Computed values

crystal  symmetry  case  functional  remark  result
Ga₃Ni₂Co₄Fe₃  P3̄m1  -  DFT (PBE)  -  density of states within about 0.4 eV of the Fermi level 0.672 states/eV per atom; spin polarisation near the Fermi level -37.55 %; largest spin moment on one atom 2.825 μB
Sn₂NiCu₂Ag₃  Pm  biaxially strained by +3% in the (001) plane  DFT (PBEsol)  -  longest distance from Ni to its first shell of neighbours 3.228 Å; strain normal to the (001) plane -2.905 %
Ta₃RuO₈  Cmmm  at the lattice parameters of RuIr₃O₈  DFT (PBE)  -  density of states within about 0.4 eV of the Fermi level 0.288 states/eV per atom
MoPdGe  P-62m  -  MACE-MPA-0 (machine-learned potential)  doubtful: it relaxed to a cell whose proportions differ from the given one's by over 8%  formation energy -0.17 eV/atom
Al2TeS  Fmmm  at 2 GPa  DFT (r2SCAN)  -  longest distance from S to its first shell of neighbours 2.248 Å; change in volume -6.691 %
TaVN2  P-6m2  -  SCAN  -  density of states within about 0.2 eV of the Fermi level 0.064 states/eV per atom
InCu7O4  C2/m  +2.25% biaxial strain in the (001) plane  DFT (PBE)  -  energy relative to the unstrained cell 1.317 meV/atom; mean in-plane stress, positive in tension 0.805 GPa
WNi2Al  Fm-3m  -  PET-OMat-S (machine-learned potential)  -  bulk modulus 210 GPa
Bi₂Li₃K₃  P6̄m2  -  DFT (PBEsol)  doubtful: the gap is so narrow that the bands may be inverted  mean electron effective mass 0.05 m_e
Hg₂STe  P4/mmm  at the lattice parameters of Eu₂STe  CHGNet 0.3.0 (machine-learned potential)  -  lowest optical phonon at the zone centre (negative if imaginary) -151.1 cm⁻¹
Ga₂PAs  Pmn2₁  under uniaxial strain of +2.4% in the [010] direction  DFT (PBEsol)  -  longest distance from Ga to its first shell of neighbours 2.469 Å; mean transverse strain -0.563 %
monoclinic TaRbO₃  -  under uniaxial strain of +2.4% in the [010] direction  DFT (PBEsol)  -  computed smallest direct gap 3.543 eV
Al₂YLaO₆  Imm2  -  DFT (PBE)  -  bulk modulus 182 GPa
WVSe₄  -  atomically thin sheet, at the lattice parameters of NbWSe₄  DFT (r2SCAN)  -  work function 5.53 eV
TiSe₂O₆  P2₁/c  -  DFT (PBE)  -  shortest distance from Ti to its first shell of neighbours 1.943 Å; longest distance from Ti to its first shell of neighbours 1.984 Å
GaIn₃Te₂Se₂  P3m1  -  rSCAN  doubtful: the gap is so narrow that the bands may be crossed or inverted  computed smallest direct gap 0.183 eV